crystal & case & functional & shortest N-W distance from the solute [Å] & Bader charge of the N solute [e] & Voronoi volume of the N solute [Å³] \\
\hline
N segregated to the Σ3(110) twist grain boundary of bcc W & preferred segregation site, areal solute density 1/0.85 nm⁻² & r2SCAN meta-GGA & 2.02 & -1.66 & 9.4 \\